First-principles data

According to HISS, a normal near-interfacial Si-Si bond (N added) in SiO2-on-Si(001) model 3 (Si side of interface 1, d = 1.6 Å) (remark: one site in one model; the defect moves or rebonds away from this site; its rebonding leaves an atom further out short of a bond; the same calculation in HSE06 missed its lab check) has a (+1/-1) charge transition level above the Si VBM of 1.28 eV. At the TASK level, an O vacancy near the interface of a ZrO2 and SiO2 bilayer on Si(001), ZrO2 outermost (amorphous SiO2 at its second interface with ZrO2 (interface 3), 2.3 Å into the SiO2, Si coordination 2) (remark: one site in one model; one charge is only metastable; includes a wider rearrangement of the stack; not converged with the cell's size; the same calculation in HSE06 missed its lab check) shows a (+2/0) charge transition level above the Si VBM of -0.66 eV. At the HISS level, H interstitial near the Al2O3–Si(001) interface (0.5 Å into the amorphous Al2O3 from interface 1, the upper (001) face of Si against Al2O3, bonded to 1 O at charge +1, bonded to 1 Al at charge -1) (remark: one site in one model; a metastable level in HSE06; its rebonding leaves an atom further out short of a bond; the same calculation in HSE06 missed its lab check) shows a (0/-1) charge transition level above the Si VBM of 1.22 eV. At the r2SCAN level, a Si vacancy near the interface of Hf0.5Zr0.5O2/SiO2 on Si(001) (7.2 Å into the Si from interface 1, the upper (001) face of Si against SiO2, at a site bonded to 4 Si) (remark: one site in one model; a nearby site is lower; a lower state of another sort isn't counted; the same calculation in HSE06 missed its lab check) shows a (+1/0) charge transition level above the Si VBM of 0.09 eV. At the TASK level, a Si vacancy with added 2 H near the interface of HfO2/SiO2 on Si(001) (3.0 Å into the silicon from its upper (001) interface with SiO2 (interface 1)) (remark: one site in one model; the same calculation in HSE06 missed its lab check) shows a (0/-1) charge transition level above the Si VBM of 0.88 eV. According to HSE06, an N vacancy with added F near the interface of Si3N4 on Si(001) (0.3 Å into the amorphous Si3N4 from interface 1) (remark: one site in one model; the defect moves or rebonds away from this site; includes a wider rearrangement of the stack; this method missed its lab check) has a (+2/+1) charge transition level above the Si VBM of 0.37 eV. At the TASK level, a Si dangling bond (backed by three Si, a centre of the Pb family) with N in place of the Si near the interface of Si2N2O/Si(001) (Si side of interface 1, d = 0.9 Å) (remark: one site in one model; the defect moves or rebonds away from this site; the same calculation in HSE06 missed its lab check) shows a (+2/0) charge transition level above the Si VBM of 0.07 eV. At the HSE06 level, O interstitial near the HfO2–Si(001) interface (0.5 Å into the amorphous HfO2 from interface 1, the upper (001) face of Si against HfO2, bonded to 1 Hf + 2 Si at charge 0, bonded to 1 Hf + 1 Si at charge -2) (remark: one site in one model; one charge is only metastable; its rebonding leaves an atom further out short of a bond; the defect moves or rebonds away from this site; not converged with the cell's size; this method missed its lab check) shows a (0/-1) charge transition level above the Si VBM of 3.89 eV, a CTL (0/-1) depth below the Si CBM of -2.76 eV, a thermodynamic transition level ε(0/-1) relative to the valence band maximum of amorphous HfO2 of 6.08 eV and a separation between the amorphous HfO2 conduction-band edge and the 0/-1 trap level, E_C − E_t of -0.52 eV. At the TASK level, an O vacancy near the interface of Si4O5N2 on Si(001) (4.8 Å into the amorphous Si4O5N2 from interface 2, at a site bonded to 2 Si) (remark: one site in one model; one charge is only metastable; the carrier is trapped on other atoms nearby; its rebonding leaves an atom further out short of a bond; the same calculation in HSE06 missed its lab check) shows a (+1/0) charge transition level above the Si VBM of -1.01 eV.